Computed values

According to r2SCAN molecular dynamics, the recoil ejection of MoCl from the surface of ML MoS2:Cl (Cl in place of S, 1.4 per nm²) (one trajectory at a recoil energy of 15.32 eV, collective outward-normal kick to MoCl including bridging ligands, 5 Mo-S and 2 Cl-Mo surface bonds, Mo 1.77 Å below the highest atom, 1.40 nm² cell, 0 K) has a rise of the MoCl (at 119.5 fs) of 3.55 Å, a rise of the MoCl (at 145.48 fs) of 4.08 Å, a rise of the MoCl (at 170.59 fs) of 4.51 Å, a rise of the MoCl (at 203.83 fs) of 5.01 Å, a rise of the MoCl (at 242.3 fs) of 5.50 Å and a rise of the MoCl (at 289.01 fs) of 6.02 Å.